Computed values

According to RPBE//rev-vdW-DF2, the reaction CH3NCH* → CH2NCH* + H* on N-terminated ε-TaN(10-11) has an activation energy from the adsorbed reactant of 1.37 eV.

According to rev-vdW-DF2, the reaction CH2CC* → CH2* + C2* on Si-terminated hexagonal MoSi2(10-11) (remark: this method missed its lab check; the surface itself rearranges; the barrier may be too low, as DFT didn't follow the whole path) has an activation energy from the adsorbed reactant of 0.96 eV.

At the r²SCAN+rVV10//rev-vdW-DF2 level, the reaction IrH(CO)* → Ir(CO)* + H* on Ir(111) (remark: the same calculation in rev-vdW-DF2 missed its lab check) shows an activation energy from the adsorbed reactant of 0.32 eV.

According to r²SCAN+rVV10//rev-vdW-DF2, the decomposition of surface-bound CCH2CHC to surface-bound CCHCHC and hydrogen adatom on Ru(0001) (remark: the same calculation in rev-vdW-DF2 missed its lab check) has an activation energy from the adsorbed reactant of 0.34 eV.

At the RPBE//rev-vdW-DF2 level, the dissociation of adsorbed Al(N(CH3)3) into Al* and N(CH3)3* on Mo(110) shows an activation energy from the adsorbed reactant of 1.05 eV.

According to optB88-vdW//rev-vdW-DF2, the reaction Ti(NH3)CpCl2* → Ti(HCl)(NH2)CpCl* on N/Ti-terminated TiN(100) (remark: the same calculation in rev-vdW-DF2 missed its lab check; only an estimate, as no saddle converged) has an activation energy from the adsorbed reactant of 2.72 eV.

At the r²SCAN+rVV10//rev-vdW-DF2 level, the decomposition of surface-bound CH2CCCHCHCH to surface-bound CH2CCCHCHC and hydrogen adatom on Rh(211) (remark: the same calculation in rev-vdW-DF2 missed its lab check; the slab's lower magnetic state isn't used) shows an activation energy from the adsorbed reactant of 0.52 eV.

According to rev-vdW-DF2, the reaction CH3CH2CH2* → CH3CH2CH* + H* on Ni(111) (remark: this method missed its lab check) has an activation energy from the adsorbed reactant of 0.41 eV.

At the r²SCAN+rVV10//rev-vdW-DF2 level, the reaction Sc(acac)* → Sc* + acac* on Al/Sc-terminated Al3Sc(111) (acac: acetylacetonate) (remark: the same calculation in rev-vdW-DF2 missed its lab check; an earlier saddle may be higher) shows an activation energy from the adsorbed reactant of 2.01 eV.

According to r²SCAN+rVV10//rev-vdW-DF2, the splitting of CHCHCHCCH* into CHCHCCH* and CH* on the (010) face of NiSi terminated by nickel and silicon (b the shortest axis, c the longest) (remark: the same calculation in rev-vdW-DF2 missed its lab check) has an activation energy from the adsorbed reactant of 1.40 eV.

At the RPBE//rev-vdW-DF2 level, Co(CH3C(O)CHC(CH2)O)* → Co* + CH3C(O)CHC(CH2)O* on the Si-terminated CoSi2(111) surface (remark: the saddle has no imaginary mode on a rigid slab; the surface itself rearranges; the barrier may be too low, as DFT didn't follow the whole path) shows an activation energy from the adsorbed reactant of 0.54 eV.

According to optB88-vdW//rev-vdW-DF2, cyclo[C(CHCH3)CCHCHCH]* → cyclo[C(CCH3)CCHCHCH]* + H* on the Si-terminated (111) surface of NiSi2 (remark: the same calculation in rev-vdW-DF2 missed its lab check) has an activation energy from the adsorbed reactant of 1.23 eV.

According to r²SCAN+rVV10//rev-vdW-DF2, CCN(ads) → C2(ads) + N(ads) on Al-terminated RuAl(100) (remark: the same calculation in rev-vdW-DF2 missed its lab check; a much lower path may exist) has an activation energy from the adsorbed reactant of 2.59 eV.

According to r²SCAN+rVV10//rev-vdW-DF2, CH2NH2* dissociation to CHNH2* + H* over Si-terminated HfSi(210) (lattice constants b < c < a) (remark: the same calculation in rev-vdW-DF2 missed its lab check) has an activation energy from the adsorbed reactant of 0.83 eV.

According to RPBE//rev-vdW-DF2, CH3NH(a) → CH2NH(a) + H(a) on CoAl(110)-Al/Co has an activation energy from the adsorbed reactant of 0.61 eV.

At the RPBE//rev-vdW-DF2 level, the reaction Mo(C6H6)* → Mo(cyclo[CCHCHCHCHCH])* + H* on Mo/N-terminated β-Mo2N(001) shows an activation energy from the adsorbed reactant of 0.98 eV.

According to optB88-vdW//rev-vdW-DF2, the reaction C2H4* → CH2CH* + H* on Al-terminated θ-CuAl2(001) (remark: the same calculation in rev-vdW-DF2 missed its lab check) has an activation energy from the adsorbed reactant of 1.41 eV and a TS energy vs. gas-phase reactant of 0.17 eV.

At the RPBE//rev-vdW-DF2 level, the decomposition of surface-bound SiH3F to surface-bound SiH3 and fluorine adatom on W(110) (remark: it probably has a faster way to split) shows an activation energy from the adsorbed reactant of 0.71 eV and a TS energy vs. gas-phase reactant of -1.41 eV.

At the optB88-vdW//rev-vdW-DF2 level, dissociation of adsorbed COOH into adsorbed CO2 and an adsorbed H atom on Si-terminated IrSi(011) (axes b < a < c) (remark: the same calculation in rev-vdW-DF2 missed its lab check) shows an activation energy from the adsorbed reactant of 0.77 eV.

According to optB88-vdW//rev-vdW-DF2, cyclo[CH(SiCl3)CHCHCHCH]* → cyclo[CH(SiCl2)CHCHCHCH]* + Cl* on the Si-terminated (10-12) surface of TaSi2 (remark: the same calculation in rev-vdW-DF2 missed its lab check) has an activation energy from the adsorbed reactant of 1.40 eV and a TS energy vs. gas-phase reactant of 0.12 eV.

According to rev-vdW-DF2, cyclo[CH(SiH2)CHCHCHCH]* → cyclo[CH(SiH)CHCHCHCH]* + H* on the Si-terminated (10-12) surface of NbSi2 (remark: this method missed its lab check) has an activation energy from the adsorbed reactant of 0.75 eV.

According to rev-vdW-DF2, the Al(C2H5)2Cl* fragmentation step giving Al(C2H5)Cl* + C2H5* on a RhAl(110) slab with an Al/Rh mixed termination (remark: this method missed its lab check) has an activation energy from the adsorbed reactant of 0.35 eV and a TS energy vs. gas-phase reactant of -1.46 eV.

At the r²SCAN+rVV10//rev-vdW-DF2 level, the decomposition of surface-bound CH3CC to surface-bound CH2CC and hydrogen adatom on Cu(111) (remark: the same calculation in rev-vdW-DF2 missed its lab check) shows an activation energy from the adsorbed reactant of 1.26 eV.

According to r²SCAN+rVV10//rev-vdW-DF2, the loss of F from Al(N(CH3)2)2F* to form Al(N(CH3)2)2* + F* on the Al-terminated (110) facet of γ-phase TiAl (remark: the same calculation in rev-vdW-DF2 missed its lab check; the slab's lower magnetic state isn't used) has an activation energy from the adsorbed reactant of 0.79 eV and a TS energy vs. gas-phase reactant of -2.41 eV.